First-principles data

PBEsol on r²SCAN geometries run on Nb-site B in amorphous NbN, unweighted average over sites (remark: not checked against measurements; a learned potential made the glass; sites were chosen for an easy hop of the host's atom) finished: migration barrier into a neighboring Nb vacancy = 1.21 eV